First-principles data

Task: estimate the r²SCAN result for Mg₁₄AlSb in Amm2.
Answer: permittivity at 633 nm (ε1) -31 and permittivity at 633 nm (ε2) 15